{"formula": "gas-phase dissociative ionization e⁻ + Mo(CO)5(PMe3) → Mo(CO)4(PMe3) + CO⁺ + 2 e⁻", "xc": "ωB97M-V//ωB97X-D3(BJ)", "remark": "not checked against measurements", "reaction threshold energy from thermochemistry at 0 K [eV]": 15.84}
{"formula": "Au", "sg": "Fm-3m", "case": "in shear on (110) along [1-10], other stresses relaxed", "xc": "r²SCAN", "min. Au-Au distance at max. stress (neighbors defined at zero strain) [angstrom]": 2.86, "largest separation of initially neighboring gold atoms at the highest stress reached [angstrom]": 3.06}
{"formula": "gas-phase O atom loss from SrO⁺ to form Sr⁺", "xc": "ωB97M-V//ωB97X-D3(BJ)", "remark": "not checked against measurements", "D(0 K) [eV]": 3.53}
{"formula": "2H-AlN", "case": "point defect P_Al, charge -1, spin 1/2, about Cs symmetry, nucleus: Al with 4 N at 1.87 to 1.90 Å, 5.81 Å from the atom with the most spin, mean of 2 alike", "xc": "DD-PBE0 on HSE06 geometries", "remark": "this charge is never the stable one; rough, as it's sensitive to the k-mesh; the isotropic part lacks core polarization", "isotropic component of the aluminum-27 hyperfine interaction [MHz]": 6.66, "axial part b of the aluminum-27 hyperfine interaction (A∥ = A_iso + 2b) [MHz]": 0.22}
{"formula": "diamond cubic Si", "sg": "Fd-3m", "case": "point defect Tl_Si, charge -1, no free-carrier scattering, 1e20 defects/cm³, 300 K, relaxation-time approximation", "xc": "PBEsol (partly with r²SCAN force constants) + T-matrix and Boltzmann transport", "remark": "the same calculation in r2SCAN missed its lab check on dopants that give free carriers", "phonon frequency f_50 at 50% of the accumulated κ_ph [THz]": 3.2, "phonon mean free path at 50% cumulative thermal conductivity [nm]": 95}
{"formula": "reaction CH3CC* + O* → CH2CC* + OH* on the Mo(110) surface", "xc": "optB88-vdW//rev-vdW-DF2", "remark": "not checked against measurements", "reaction energy with each species adsorbed separately [eV]": 1.32}
{"formula": "a-Si3N4 surface bearing 4.3 NH2 groups and 4.3 NH groups per nm²", "case": "inhibitor layer of HCOOH (bound by HCOOH + NH2* → CHO2* + NH3), 1.16 nm² cell, 0.9 molecules per nm²", "xc": "r²SCAN+rVV10", "remark": "one patch of a glass that a learned potential made; the slab has a lower form", "slab highest occupied molecular orbital (HOMO) energy, E − E_vac [eV]": -4.72, "lowest unoccupied state of the slab, referenced to vacuum [eV]": -0.93}
{"formula": "a-Al2O3 (7.2 OH/nm²)", "case": "reaction Mo(CO)6 → Mo(CO)5* + CO at a full inhibitor layer of 2,2,6,6-tetramethyl-3,5-heptanedione (enol) (bound by Hthd + OH* → C11H19O2* + H2O; 1.8 per nm²), 1.11 nm² cell", "xc": "ωB97M-V//r²SCAN+rVV10", "remark": "not checked against measurements; a structure isn't fully relaxed; from a constrained structure, not a true saddle; one patch of a glass that a learned potential made; the slab has a lower form", "E_TS − E(separated reactants) [eV]": 4.18, "barrier height measured from the adsorbed state [eV]": 4.64}
{"formula": "one iridium atom on an unsupported, defect-free hexagonal bilayer of SiO2", "case": "at the transition state for passing through", "xc": "r²SCAN+rVV10", "remark": "the top is a crossing of two electronic states", "absolute out-of-plane displacement from the sheet mid-plane [angstrom]": 2.47, "Q_B(Ir) [e]": 0.00, "Ir magnetic moment (Hirshfeld) [Bohr magnetons]": 0.97, "net magnetic moment (spin) [Bohr magnetons]": 1, "shortest iridium–oxygen distance [angstrom]": 2.46, "shortest iridium–silicon distance [angstrom]": 3.11}
{"formula": "amorphous carbon-doped silicon oxide (SiCOH) with a methyl/Si molar ratio of two thirds (represented by Si27C18O45H54)", "case": "reaction Si-O + H2O → Si-OH + H-O of one molecule with one Si-O bond, at one 1.63 Å bond picked for a low transition state, with the attacked Si bonded to 4 O, and the leaving O to 2 Si at an angle of 126° to the bond", "xc": "r²SCAN on r²SCAN+rVV10 geometries", "remark": "not checked against measurements; the glass is a bond-switching model", "pre-reactive complex energy relative to the separated reactants (free molecule and empty glass) [eV]": -0.32}
{"formula": "the intermediate in the aqueous oxidation of the Si-Ge bond of Si(GeH3)(OH)2-GeH3 (a cluster model of SiGe) by H2O2 with H3O⁺", "case": "3 further explicit waters, etchant at 1 mol/L, its parts already together, multistep oxidation; at this point: adduct", "xc": "ωB97M-V/SMD//B3LYP-D4", "Wiberg bond index (WBI) for the Si-Ge bond to the departing group": 0.91, "intrinsic atomic orbital (IAO) charge on the Si center [e]": 1.08, "intrinsic atomic orbital (IAO) charge of the departing germanium [e]": 0.18}
{"formula": "β-Ga2O3", "case": "point defect Te_O, on the O site with 3 Ga neighbours at a mean 1.91 Å, net spin 0 μB at charge +6 and 1 μB at charge +5, in a metastable form at charge +6", "xc": "HISS", "remark": "it has rearranged away from the named sites; the same atoms are lower as another defect; one charge is never the lowest (negative U); an unsure charge correction; the host also self-traps holes; such barriers missed their lab check, and real ones can be far lower", "ΔE_b for hole capture, q = +5 (classical, from potential energy curves along the configuration coordinate) [eV]": 0.00, "Marcus barrier for valence-band hole capture by the +5 charge state [eV]": 0.01}
{"formula": "β-phase Ga2O3 (C2/m) at a doping level of 1.6×10²¹ cm⁻³ (W substituting for 4.17% of the Ga atoms)", "case": "periodic array of neutral dopants, site beside 6 O, at the undoped r2SCAN lattice, site symmetry m, no spin-orbit coupling", "xc": "LAK on r²SCAN geometries", "remark": "not checked against measurements; dopant states pin the Fermi level, so the carrier count is an estimate", "theoretical mean energy of the majority-spin W d level in the gap (above the valence band edge) [eV]": 3.03, "theoretical bottom of the majority-spin W d level in the gap (above the valence band edge) [eV]": 2.98, "theoretical top of the majority-spin W d level in the gap (above the valence band edge) [eV]": 3.07, "filling of the majority-spin W d level in the gap [%]": 100, "share on W of the majority-spin W d level in the gap [%]": 80}
{"formula": "aqueous [As(HPO4)(OH)4]⁻ ion", "case": "trigonal bipyramidal, singlet, ligand bound by 1 phosphoryl O, protonated at phosphoryl O; ligand, in any protonation state: phosphate", "xc": "ωB97M-V/SMD//B3LYP-D4 with no outer waters", "As partial atomic charge (IAO) [e]": 2.16, "IAO charge on the HPO4 ligand [e]": -1.44, "average intrinsic atomic orbital (IAO) charge per OH ligand [e]": -0.43, "IAO partial charge of the most positively charged hydrogen atom [e]": 0.425}
{"formula": "a-HfO2 (6.7 OH/nm²)", "case": "methoxo(methyl)bis(methylcyclopentadienyl)hafnium adsorbed on a full inhibitor layer of (dimethylamino)trimethylsilane (bound by SiMe3(NMe2) + H* → SiC3H9* + C2H7N; 2.5 per nm²), less one molecule per cell,, 1.19 nm² cell, gas at 10 Pa", "xc": "transition-state theory on optB88-vdW//r²SCAN+rVV10", "remark": "not checked against measurements; one patch of a glass that a learned potential made; with estimated vibrations", "log10 of the equilibrium site occupancy (fraction of sites) by the intact molecule at 250 °C, neglecting reactions": -2.1}
{"formula": "TiGeSb", "sg": "P4/nmm", "case": "r2SCAN structure", "xc": "LAK", "mean Fermi velocity v_F [×10⁵ m/s]": 5.79}